Computed values

PBEsol on HSE06 geometries run on 2H-aluminum nitride, nearest-neighbor Y_Al–N_i pair, charge 0, spin 1/2, about Cs symmetry, nucleus: Al with 4 N at 1.79 to 1.88 Å, 1.79 Å from the atom with the most spin, mean of 2 alike finished: e²qQ/h of ²⁷Al = 5.32 MHz, spin-up minus spin-down electron count in the atom's Voronoi cell = 0.023 electrons